First-principles data

According to vdW-DF-C09, TiVS2Te2 (P-6m2) (on the lattice of TiMoS2Te2) has a DOS near EF (about ±0.2 eV) of 0.735 states/eV per atom, a spin polarization near EF of 5.76 % and a maximum site-projected spin moment of 0.891 μ_B.

At the hybrid DFT (HSE06) level, RuNbZr (I4mm, tetragonal) (in the unit cell of TaNbRu) shows a DOS near EF (about ±0.2 eV) of 0.297 states/eV per atom and a mean Fermi velocity ⟨vF⟩ of 7.807 10⁵ m/s.

According to HISS, CaGeN (P4/nmm) (+2% uniaxial strain along [001]) has a DOS near EF (about ±0.2 eV) of 0.139 states/eV per atom, an E(ε) − E(0) of 5.175 meV atom⁻¹ and an axial stress under uniaxial loading (tensile positive) of 5.129 GPa.

According to DFT-PBEsol, CSi5 (I-4m2, tetragonal) has a DOS near EF (about ±0.2 eV) of 0.066 states/eV per atom.